Calculated properties

* Al2Ta6O11 [P-3m1]: first-order quasi-harmonic phonons in HSE06 (with r2SCAN's k-mesh correction) HSE06 equilibrium volume at room temperature with phonon contributions 11.71 Å^3/atom, proportion of the positive thermal expansion contribution cancelled by negative-Grüneisen phonons at room temperature in HSE06 2 %